Simulation summary

[PBEsol] Ag1 Cu1 La2, slab model of the (110) surface, ≈8-Å-thick layer: work function = 3.0 eV
[r2SCAN+D3(BJ)-ATM] alpha-Ge₃N₄, Be substitutional on Ge (site 2 of 2), site fraction 1/12: net spin moment of the cell = 2 μB, largest spin moment on one atom = 0.544 μB
[DSH] scheelite HfGeO₄: calculated widest gap near the Fermi level = 7.560 eV, calculated gap between filled and empty levels = 7.560 eV
[PET-OMat-S (machine-learned potential)] Cd2 Hg1 Se6 Zn3 (space group P3m1): bulk modulus = 48 GPa